[r²SCAN+SOC] FeP (iron monophosphide) [I4/mmm]: electronic DOS in a window of about ±0.4 eV centered on the Fermi energy = 0.702 states/eV per atom, largest local magnetic moment (spin contribution) = 2.361 μB, magnitude of the largest atomic orbital magnetic moment = 0.032 μB [expt.: FeP (Pnma): ordered moment = 0.46 μB (for Fe, 4.2 K, Fe I site)]
[BEEF-vdW] MnFePt2Ni4 [Pmm2]: electronic DOS in a window of about ±0.2 eV centered on the Fermi energy = 0.740 states/eV per atom, spin polarization near the Fermi level = -33.10 %, largest local magnetic moment (spin contribution) = 3.449 μB
[EAM (force field)] Ni3Au4 [I4/mmm], -1.2% uniaxial strain along [100]: atomic volume = 14.5 Å³ per atom
[PET-MAD-S 1.6 (machine-learned potential)] Na5HCl4 [I4/mmm]: lowest zone-center optical phonon frequency (negative if imaginary) = -53.16 cm^-1
[GGA-PBEsol] ordered Ti0.25Zr0.75Rh [Pmmm], on the lattice of TiZr3Co4: electronic DOS in a window of about ±0.2 eV centered on the Fermi energy = 0.960 states/eV per atom
[HSE] CuIn2AlO5 [P3m1]: computed energy band gap = 0.00 eV
[DFT-LDA] CoIn2 [Fddd]: electronic DOS in a window of about ±0.4 eV centered on the Fermi energy = 0.946 states/eV per atom
[rev-vdW-DF2] W3TaS2Se4Te2 [P3m1], P3m1 order with 8% unlike pairs: formation energy from the elements = -0.55 eV per atom
[PBEsol+D3(BJ)] C6N4 (tetracyanoethylene) [P2_1/c], at 2 GPa: computed minimum direct energy gap = 2.051 eV
[SCAN] HfZrTi2Nb4Ge4 [Amm2], at 4 GPa: electronic DOS in a window of about ±0.4 eV centered on the Fermi energy = 0.502 states/eV per atom
[SOGGA11] Hf2NiSi2 [C2/m]: electronic DOS in a window of about ±0.2 eV centered on the Fermi energy = 0.553 states/eV per atom
[GGA-PBEsol] NbCo2 [P6_3/mmc], +0.8% biaxial strain in the (0001) plane: electronic DOS in a window of about ±0.4 eV centered on the Fermi energy = 1.456 states/eV per atom, spin polarization near the Fermi level = -7.19 %, largest local magnetic moment (spin contribution) = 0.744 μB, strain energy per atom = 1.839 meV atom⁻¹, average in-plane normal stress (+ tensile, − compressive) = 3.378 GPa
[HSE] Sc4GaC2Bi [P-6m2] (remark: without LO-TO splitting): highest-frequency Γ mode without LO–TO splitting = 568 cm^-1
[MACE-MPA-0 (machine-learned potential)] Fe5RuPd4 [Cmmm]: atomic volume = 13.8 Å³ per atom
[GGA-PBEsol] NiRuAl3 [I4mm]: atomic volume = 13.0 Å³ per atom
[GGA-PBEsol] Ni3N [P6322], -1% uniaxial strain along [11-20]: electronic DOS in a window of about ±0.2 eV centered on the Fermi energy = 0.594 states/eV per atom, strain energy per atom = 0.624 meV atom⁻¹, axial stress under uniaxial loading (tensile positive) = -2.004 GPa
[r²SCAN] Cu2GaAsSe4 [I-4]: onset energy of strong light absorption (abs. coeff. 10/μm) = 1.228 eV, reflectance at 589 nm = 41.27 %, refractive index at a wavelength of 589 nm = 3.278, k at 589 nm = 2.006, refractive index at a wavelength of 193 nm = 1.633, k at 193 nm = 2.000
[DFT-LDA] W3Se4STe [Cm]: atomic volume = 20.2 Å³ per atom
[SCAN+rVV10] Mn2IrCo2PdAl2 [Imma]: magnetic moment = 1.18 μB per atom
[GFN1-xTB (tight binding)] ordered PbS0.25Te0.75 [R-3m], -3% biaxial strain in the (0001) plane: atomic volume = 27.7 Å³ per atom
[r²SCAN] MgCd4STe4 [I-4m2] (remark: without LO-TO splitting): highest-frequency Γ mode without LO–TO splitting = 279 cm^-1
[rVV10] LuRuZn4 [F-43m]: atomic volume = 15.6 Å³ per atom
[SevenNet-l3i5 (machine-learned potential)] GaSc3N3As [P3m1], on the lattice of GaIn3N3As: polycrystalline shear modulus in the Voigt-Reuss-Hill approximation = 22.93 GPa, aggregate Young's modulus Y (VRH) = 62.91 GPa, elastic stiffness coefficient c11 = 115.0 GPa, elastic stiffness coefficient c12 = 55.10 GPa, elastic stiffness coefficient c13 = 74.03 GPa, elastic stiffness coefficient c33 = 99.43 GPa
[r²SCAN] PtI2Br [C2/c], -1% biaxial strain in the (001) plane: atomic volume = 32.8 Å³ per atom